Calculated properties

With transition-state theory on RPBE//r2SCAN+rVV10, we obtain for the reaction O-H* + Si2Cl6 → O-Si(SiCl3)Cl2* + HCl (first ligand exchange; SiCl3 = trichlorosilyl) on non-crystalline SiO2 with 4.1 surface OH per nm² (1.45 nm² surface cell) (remark: r2SCAN+rVV10 missed its lab check on barriers; one patch of a glass that a learned potential made) a log10 of the rate of crossing the barrier in s⁻¹ (from the gas at 1 Torr, per free site, 100 °C) of -20.9, a log10 of the rate of crossing the barrier in s⁻¹ (from the gas at 1 Torr, per free site, 200 °C) of -16.7, a log10 of the rate of crossing the barrier in s⁻¹ (from the gas at 1 Torr, per free site, 300 °C) of -13.9 and a log10 of the rate of crossing the barrier in s⁻¹ (from the gas at 1 Torr, per free site, 400 °C) of -11.9.

Calculations on the reaction SiH3CH3(g) → SiH2CH3* + H* (dissociative adsorption) at the two atoms of one dimer (bare Si and bare Si) on clean Si(001)-2×1, strained by +3.0% in its plane (2.51 nm² cell) with transition-state theory on RPBE//r2SCAN+rVV10 (remark: r2SCAN+rVV10 missed its lab check on barriers) yield a log10 of the rate of crossing the barrier in s⁻¹ (from the gas at 1 Torr, per free site, 400 °C) of 0.0, a log10 of the rate of crossing the barrier in s⁻¹ (from the gas at 1 Torr, per free site, 600 °C) of 0.4, a log10 of the rate of crossing the barrier in s⁻¹ (from the gas at 1 Torr, per free site, 800 °C) of 0.8 and a log10 of the rate of crossing the barrier in s⁻¹ (from the gas at 1 Torr, per free site, 1000 °C) of 1.0.